Q: What does RPBE give for H at the Σ17 (410)[001] symmetric tilt grain boundary in fcc Cu (1.26 solute atoms per nm²) (remark: the same calculation in r2SCAN missed its lab check)?
A: The segregation energy at the most stable site, relative to the most stable site in bulk Cu (negative = bound) is -0.22 eV.